Calculated properties

formula, symmetry, system, theory, remark, result, measured
orthorhombic Fe2CoAl2B2, Cmmm, -, r2SCAN, -, bulk modulus B 196 GPa, -
Cu3Au-type TiIr3, -, -, r2SCAN, -, bulk modulus B 320 GPa, -
rhombohedral Bi3InS6, R3m, -, HSE06, -, calculated bandgap 1.35 eV, -
GaAlSb2, P-4m2, -, r²SCAN+rVV10, -, mean refractive index change per unit pressure -31.54 10⁻³ per GPa; max. stress optical coefficient (SOC) 28.69 per TPa; highest AO figure of merit for longitudinal acoustic waves 85.96 10⁻¹⁵ s³/kg; Brillouin figure (n⁷p²/ρv)_max 1537 10⁻⁹ m² s/kg, -
tetragonal Al2BiP, I-42d, -, r2SCAN, -, modulus of rigidity 37 GPa; Young's modulus (Y) 94 GPa, -
beta-Sr2SiO4, P21/c, -, r2SCAN, -, formation energy -3.30 eV per atom, formation enthalpy -2329 kJ/mol (monoclinic)
trigonal SmAl3Br12, P3121, -, HSE06, 4f levels left out, calculated smallest direct gap 4.71 eV, -
tetragonal Ru2Al3, I4/mmm, -, r²SCAN+rVV10, -, formation energy -0.75 eV per atom, -
MnFeCo2, P4/mmm, (111) surface, r2SCAN, -, work function 4.72 eV, -
Dy2InGe2, P4/mbm, -, r2SCAN, -, "superconducting gap variation across the Fermi surface (r2SCAN, SOC-corrected where applicable) 67 %; London penetration depth λ_L in the clean limit 68 nm; intrinsic coherence length ξ_0 (r²SCAN, SOC-corrected where applicable) 229 nm; electron–phonon coupling constant times mean square phonon energy (r2SCAN, including any spin–orbit correction) 120 meV²; logarithmic average phonon frequency ω_log in r2SCAN, including any spin-orbit correction 11.2 meV", -
trigonal Ca2Ga2SeS4, P-3m1, -, rev-vdW-DF2, -, formation energy -1.30 eV per atom, -
(30-31) hexagonal LiHg3 surface, P63/mmc, -, r2SCAN, -, work function 3.97 eV, -